## monoclinic W2Mo3S3Se7 (Cm, monoclinic)
rVV10 results
volume: 20.5 Å³ per atom

## orthorhombic In3Ga2As4Sb (Imm2, orthorhombic), (100) slab, slab thickness = 4.2 Å
MACE-MPA-0 (machine-learned potential) results
surface energy: 0.39 J/m²

## Bi2Sb2SeSTe4, 2D slab
DFT (PBEsol) results
remark: doubtful: the cell and its end members may not have kept one structure
energy of mixing from BiSbSeTe2 and BiSbSTe2 as such sheets: -0.096 meV/atom

## tetragonal ordered Hf0.2Zr0.8O2 (I4/m, tetragonal), Nb_Hf defect, substitution level 1/4
WC results
net spin moment of the cell: 1 μB
largest spin moment on one atom: 0.788 μB

## stishovite (SiO2), (110) slab, slab thickness = 9.0 Å
DFT-LDA results
electron affinity: 4.59 eV
measured: SiO2 (phase not stated): electron affinity = 0.9 eV

## tetragonal MgGeAs2 (I-42d, tetragonal)
DFT (PBEsol) results
lattice constant a: 5.974 Å
lattice constant c: 11.06 Å
density: 4.152 g/cm³
mean distance to the nearest neighbour: 2.484 Å
shortest distance between two atoms: 2.440 Å

## monoclinic Al3InGa2Te4S4 (Pm, monoclinic)
DFT (PBE) results
calculated band gap: 0.00 eV

## trigonal PdTeSe (P3m1, trigonal)
r2SCAN meta-GGA results
density of states within about 0.2 eV of the Fermi level: 0.405 states/eV per atom
mean Fermi velocity: 5.989 10⁵ m/s

## trigonal ordered Mg0.25Zn0.75O (P3m1, trigonal), V_Zn (q = 0) defect (site 2 of 3), simulation box of 32 atoms
DFT-LDA results
remark: doubtful: the moment doesn't fit the electron count, so bands are partly filled on this k-mesh
net spin moment of the cell: 1.75 μB
largest spin moment on one atom: 0.310 μB

## orthorhombic Mo2CSi (Pmn21, orthorhombic), (100) slab, slab thickness = 8.9 Å
DFT (PBEsol) results
density of states within about 0.2 eV of the Fermi level: 0.757 states/eV per atom

## trigonal TiWTaC3 (P3m1, trigonal)
DFT (PBE) results
density of states within about 0.2 eV of the Fermi level: 0.339 states/eV per atom

## Zn4S3Se (Cm)
MACE-MPA-0 (machine-learned potential) results
energy of formation: -0.79 eV per atom

## tetragonal NbRu2Al (P4/mmm, tetragonal)
DFT-LDA results
lattice constant a: 3.059 Å
lattice constant c: 6.016 Å

## Nb3SnS8, sheet
WC results
density of states within about 0.4 eV of the Fermi level: 0.454 states/eV per atom

## cubic KMnF3
r2SCAN meta-GGA results
net moment: 1.00 μB per atom

## Bi3SbSeTe5, neutral Te vacancy (site 5 of 5) in a sheet, 20-atom cell
WC results
remark: doubtful
electron affinity: 4.57 eV